{"compound": "CoPd2Zn", "space_group": "P4mm", "method": "HSE06", "electronic DOS in a window of about ±0.2 eV centered on the Fermi energy [states/eV per atom]": 0.329, "spin polarization P close to the Fermi level [%]": -27.59, "largest local spin magnetic moment μ_spin [μ_B]": 2.408}